1. Cu in Fm-3m, cleavage through a sheet of Ta on Cu sites in the (100) plane, 3.92 Ta per nm² or 1 per 4 primitive cells of the plane, neutral cell, cut between atomic planes 1.79 Å apart: RPBE on rescaled r²SCAN geometries (remark: not checked against measurements) change in rigid work of separation per Ta atom relative to the pure crystal 0.86 eV, ideal cleavage strength (rigid separation, estimated at the opening where the r2SCAN stress peaks) 20.9 GPa, relative change in cohesive strength vs. the pure crystal (estimated at the r2SCAN peak-stress separation) 14.4 %